DD-RSH-CAM predicts that palladium on the bismuth site in BiSbTe$_{3}$ (No. 10) (chemically ordered alloy) has a d$_{min}$(Pd–Te), q = 0 of 2.71 Å, a displacement of Pd from the lattice site in charge state 0 of 0.29 Å, a d$_{min}$(Pd–Te), q = -1 of 2.67 Å, a displacement of Pd from the lattice site in charge state -1 of 0.25 Å, a d$_{min}$(Pd–Te), q = -2 of 2.79 Å and a displacement of Pd from the lattice site in charge state -2 of 0.15 Å.
transition-state theory on rev-vdW-DF2 on r2SCAN+rVV10 geometries gives one Cl atom on free-standing monolayer h-BN with an O-substituted single B vacancy (its 3 rim atoms replaced by O) (remark: not checked against measurements; bonds of the sheet break open; the atom probably desorbs more easily than it passes; rough, by a factor of ten or more; no tunnelling) a decadic logarithm of the rate coefficient in s⁻¹ for surmounting the through-sheet barrier from the landing site at 25 °C of -47.4 and a decadic logarithm of the rate coefficient in s⁻¹ for surmounting the through-sheet barrier from the landing site at 400 °C of -14.9.